First-principles data

formula, symmetry, system, theory, remark, result
hcp Al, -, +4.5% shear strain between [1-100] and [11-20], LDA, doubtful, energy relative to the unstrained cell 3.007 meV/atom
In2GaAlP4, P-4m2, "+1% biaxial strain in the (001) plane, other dimensions held", PET-OMat-S (machine-learned potential), -, "energy relative to the unstrained cell 2.218 meV/atom; mean in-plane stress, positive in tension 1.475 GPa"
MnFeCo2Ni4, Pmm2, "+2% uniaxial strain along [100], other dimensions held", MACE-MPA-0 (machine-learned potential), -, "energy relative to the unstrained cell 3.216 meV/atom; uniaxial stress, positive in tension 4.583 GPa"
cuprite-type Ag2O, -, +1.6% uniaxial strain along [110], PET-OMat-S (machine-learned potential), -, "energy relative to the unstrained cell -0.433 meV/atom; uniaxial stress, positive in tension -0.131 GPa"
SiO2, I4/mmm, +1.5% biaxial strain in the (001) plane, r2SCAN, -, "energy relative to the unstrained cell 4.185 meV/atom; mean in-plane stress, positive in tension 2.784 GPa"
Sn4SeTe3, P4/mmm, "-4.5% biaxial strain in the (001) plane, other dimensions held", PET-OMat-S (machine-learned potential), -, "energy relative to the unstrained cell 52.43 meV/atom; mean in-plane stress, positive in tension -6.818 GPa"
NiAg, R-3m, +1.5% uniaxial strain along [0001], EAM (force field), -, "energy relative to the unstrained cell 1.464 meV/atom; uniaxial stress, positive in tension 2.179 GPa"
NdS, Fm-3m, +1% biaxial strain in the (001) plane, PET-OMat-S (machine-learned potential), -, "energy relative to the unstrained cell 3.179 meV/atom; mean in-plane stress, positive in tension 2.075 GPa"
Pb3Ti2SnO9, P4mm, -0.8% biaxial strain in the (001) plane, PBEsol, -, "energy relative to the unstrained cell 0.280 meV/atom; mean in-plane stress, positive in tension -0.552 GPa"
BeO, P4_2/mnm, -2% biaxial strain in the (001) plane, PBEsol+D3, -, "energy relative to the unstrained cell 6.859 meV/atom; mean in-plane stress, positive in tension -8.040 GPa"
2H-SnS2, -, +2.25% shear strain between [11-20] and [0001], MACE-MPA-0+D3(BJ) (machine-learned potential), -, energy relative to the unstrained cell 0.464 meV/atom; shear stress 0.296 GPa
SiGe, Pmma, +1.2% biaxial strain in the (100) plane, PW91, -, "energy relative to the unstrained cell 3.389 meV/atom; mean in-plane stress, positive in tension 2.018 GPa"